Calculated properties

tetragonal Li₃Hg₂In₃Te₈ (P4̄); PBE0; calculated Eg^dir 2.202 eV